## double perovskite Ba2YTaO6 [Fm-3m], substitutional tungsten impurity at the tantalum site, defect formation energy minimized over growth conditions
r2SCAN with HSE06 band edges results
remark: further charges may be stable; The perfect crystal gains by a distortion that a defect or a carrier set off in another calculation, so it is probably unstable at 0 K, and these numbers are for the undistorted form
defect formation energy ΔHD,q (q = +1, EF = EV): -3.65 eV
defect formation energy ΔHD,q (q = 0, EF = EV): 0.34 eV
defect formation energy ΔHD,q (q = -1, EF = EV): 4.67 eV
defect formation energy ΔHD,q (q = -2, EF = EV): 9.41 eV

## alpha-Bi2Mo3O12, bismuth self-interstitial, defect formation energy minimized over growth conditions
r2SCAN with HSE06 band edges results
remark: further charges may be stable
defect formation energy ΔHD,q (q = +1, EF = EV): -0.58 eV

## C12H12CaN2O8 [P21/c], Cl on O's site, site 4e at 0.3 0.57 0.54, in equilibrium with the phases into which the crystal would decompose
r2SCAN+rVV10 with HSE06 band edges results
defect formation energy ΔHD,q (q = +1, EF = EV): -0.60 eV

## Al2Ge2O7 [C2/c], aluminum-on-germanium antisite defect, defect formation energy minimized over growth conditions
r2SCAN with HSE06 band edges results
defect formation energy ΔHD,q (q = 0, EF = EV): 2.13 eV
defect formation energy ΔHD,q (q = -1, EF = EV): 3.74 eV

## InGa2N3 [Cmc21], nitrogen self-interstitial, assuming phase equilibrium with the bulk decomposition products
r2SCAN with HSE06 band edges results
remark: further charges may be stable
defect formation energy ΔHD,q (q = +3, EF = EV): 1.79 eV

## Ba3Sc4O9 [R-3m], substitutional samarium impurity at the scandium site, 6c site at fractional coordinates (0, 0, 0.16), growth optimized for forming this defect
r2SCAN with HSE06 band edges results
remark: further charges may be stable
defect formation energy ΔHD,q (q = 0, EF = EV): 0.48 eV

## BaSn2O2(OH)2 [P21/m], hydrogen vacancy, Wyckoff position 2e at (0.7, 0.25, 0.78), chemical potentials fixed by the host's decomposition products
r2SCAN+rVV10 with HSE06 band edges results
remark: further charges may be stable
defect formation energy ΔHD,q (q = +1, EF = EV): 1.14 eV
defect formation energy ΔHD,q (q = 0, EF = EV): 1.73 eV
defect formation energy ΔHD,q (q = -1, EF = EV): 2.43 eV

## cuspidine (Ca4Si2O7F2), substitutional manganese impurity at the calcium site, 4e position (0.03, 0.08, 0.32), grown under conditions most conducive to this defect
r2SCAN with HSE06 band edges results
defect formation energy ΔHD,q (q = 0, EF = EV): 0.37 eV

## Ba2Bi2O5 [P21/c], substitutional chlorine impurity at the oxygen site, lattice site 2a (0 0 0), growth environment most favourable for its incorporation
r2SCAN with HSE06 band edges results
defect formation energy ΔHD,q (q = +1, EF = EV): -0.38 eV

## monoclinic HfO2 [P21/c], Nb on Hf's site, in the growth that favours it most
r2SCAN with HSE06 band edges results
defect formation energy ΔHD,q (q = +1, EF = EV): -3.37 eV
defect formation energy ΔHD,q (q = 0, EF = EV): 0.44 eV
defect formation energy ΔHD,q (q = -1, EF = EV): 4.90 eV
defect formation energy ΔHD,q (q = -2, EF = EV): 10.55 eV
defect formation energy ΔHD,q (q = -3, EF = EV): 16.44 eV

## KNaNdTaO5 [P4/nmm], potassium-on-sodium antisite defect, defect formation energy minimized over growth conditions
r2SCAN with HSE06 band edges results
remark: further charges may be stable
defect formation energy ΔHD,q (q = 0, EF = EV): 0.54 eV

## PbUO2(SeO3)2 [Pmc21], substitutional niobium impurity at the uranium site, defect formation energy minimized over growth conditions
r2SCAN with HSE06 band edges results
defect formation energy ΔHD,q (q = 0, EF = EV): 2.48 eV
defect formation energy ΔHD,q (q = -1, EF = EV): 3.74 eV

## AgAsTeO6 [P-31c], Fe on Te's site, in equilibrium with the phases into which the crystal would decompose
r2SCAN with HSE06 band edges results
remark: further charges may be stable
defect formation energy ΔHD,q (q = 0, EF = EV): 2.54 eV
defect formation energy ΔHD,q (q = -1, EF = EV): 2.63 eV
defect formation energy ΔHD,q (q = -2, EF = EV): 4.98 eV

## double perovskite Sr2YTaO6, substitutional tungsten impurity at the tantalum site, defect formation energy minimized over growth conditions
r2SCAN with HSE06 band edges results
remark: further charges may be stable
defect formation energy ΔHD,q (q = +1, EF = EV): -3.69 eV
defect formation energy ΔHD,q (q = 0, EF = EV): 0.52 eV
defect formation energy ΔHD,q (q = -1, EF = EV): 5.22 eV
defect formation energy ΔHD,q (q = -2, EF = EV): 10.44 eV
defect formation energy ΔHD,q (q = -3, EF = EV): 16.89 eV

## scheelite LaNbO4, niobium self-interstitial, defect formation energy minimized over growth conditions
r2SCAN with HSE06 band edges results
remark: further charges may be stable
defect formation energy ΔHD,q (q = -1, EF = EV): 8.19 eV

## SrWO4 [P4/nbm], substitutional niobium impurity at the tungsten site, defect formation energy minimized over growth conditions
r2SCAN with HSE06 band edges results
defect formation energy ΔHD,q (q = 0, EF = EV): 1.89 eV
defect formation energy ΔHD,q (q = -1, EF = EV): 3.37 eV

## HfZr3O8 [I-42m], Al on Zr's site, site 2b at 0 0 0.5, in the growth that favours it most
r2SCAN with HSE06 band edges results
defect formation energy ΔHD,q (q = +2, EF = EV): -0.50 eV
defect formation energy ΔHD,q (q = +1, EF = EV): 0.66 eV

## β-Ga2O3, palladium interstitial, defect formation energy minimized over growth conditions
r2SCAN with HSE06 band edges results
remark: further charges may be stable
defect formation energy ΔHD,q (q = +3, EF = EV): -1.32 eV
defect formation energy ΔHD,q (q = +2, EF = EV): -0.45 eV

## Mg4TiN4 [P-1], substitutional oxygen impurity at the nitrogen site, 2i site at (0.34, 0.32, 0.53), under the growth conditions most favorable for the defect
r2SCAN with HSE06 band edges results
remark: further charges may be stable
defect formation energy ΔHD,q (q = 0, EF = EV): 0.95 eV

## GaAlF6 [R-3], substitutional promethium impurity at the gallium site, defect formation energy minimized over growth conditions
r2SCAN with HSE06 band edges results
remark: further charges may be stable
defect formation energy ΔHD,q (q = +1, EF = EV): -0.28 eV

## cubic HfV2O7 [Pa-3], substitutional niobium impurity at the hafnium site, defect formation energy minimized over growth conditions
r2SCAN with HSE06 band edges results
remark: further charges may be stable
defect formation energy ΔHD,q (q = +1, EF = EV): -2.99 eV
defect formation energy ΔHD,q (q = 0, EF = EV): 0.42 eV

## Sr4Hf3SnO12 [P-1], substitutional antimony impurity at the tin site, defect formation energy minimized over growth conditions
r2SCAN with HSE06 band edges results
defect formation energy ΔHD,q (q = 0, EF = EV): 1.55 eV

## BaGe4O9 [P321], substitutional antimony impurity at the germanium site, Wyckoff position 6g (0.15, 0.66, 0.59), chemical potential limit giving the lowest defect formation energy
r2SCAN with HSE06 band edges results
remark: The perfect crystal gains by a distortion that a defect or a carrier set off in another calculation, so it is probably unstable at 0 K, and these numbers are for the undistorted form
defect formation energy ΔHD,q (q = +1, EF = EV): -2.29 eV
defect formation energy ΔHD,q (q = 0, EF = EV): 1.94 eV
defect formation energy ΔHD,q (q = -1, EF = EV): 5.30 eV

## Ba2Nb2O7 [Cmc21], interstitial Ba, in the growth that favours it most
r2SCAN with HSE06 band edges results
defect formation energy ΔHD,q (q = +2, EF = EV): -3.96 eV
defect formation energy ΔHD,q (q = +1, EF = EV): -0.01 eV
defect formation energy ΔHD,q (q = 0, EF = EV): 3.97 eV

## Bi3InO6 [R-3], indium self-interstitial, defect formation energy minimized over growth conditions
r2SCAN with HSE06 band edges results
remark: further charges may be stable
defect formation energy ΔHD,q (q = +2, EF = EV): -0.29 eV

## LaYZn2As2O2 [P4mm], substitutional gadolinium impurity at the lanthanum site, defect formation energy minimized over growth conditions
r2SCAN with HSE06 band edges results
defect formation energy ΔHD,q (q = 0, EF = EV): -0.07 eV

## monoclinic WO3 [P21/c], S on O's site, site 4e at 0.22 0.04 0.51, in the growth that favours it most
r2SCAN with HSE06 band edges results
remark: further charges may be stable
defect formation energy ΔHD,q (q = +1, EF = EV): -0.28 eV
defect formation energy ΔHD,q (q = 0, EF = EV): 1.73 eV

## AgAuO2 [P21/c], substitutional cadmium impurity at the silver site, assuming phase equilibrium with the bulk decomposition products
r2SCAN with HSE06 band edges results
remark: further charges may be stable
defect formation energy ΔHD,q (q = +1, EF = EV): 0.12 eV

## 1T-PtS2 [P-3m1], substitutional manganese impurity at the platinum site, defect formation energy minimized over growth conditions
r2SCAN+rVV10 with HSE06 band edges results
defect formation energy ΔHD,q (q = 0, EF = EV): 0.39 eV
defect formation energy ΔHD,q (q = -1, EF = EV): 1.29 eV

## BiSnSbO6 [P312], tin-on-bismuth antisite defect, defect formation energy minimized over growth conditions
r2SCAN with HSE06 band edges results
remark: further charges may be stable
defect formation energy ΔHD,q (q = +1, EF = EV): -0.26 eV

## cubic pyrochlore Y2Ge2O7, germanium self-interstitial, defect formation energy minimized over growth conditions
r2SCAN with HSE06 band edges results
remark: further charges may be stable
defect formation energy ΔHD,q (q = +3, EF = EV): -2.92 eV
defect formation energy ΔHD,q (q = +2, EF = EV): -0.90 eV

## Ta2O3(TeO3)2 [P21/c], substitutional titanium impurity at the tantalum site, 4e position (0.37, 0.0, 0.6), grown under conditions most conducive to this defect
r2SCAN with HSE06 band edges results
defect formation energy ΔHD,q (q = +2, EF = EV): -0.13 eV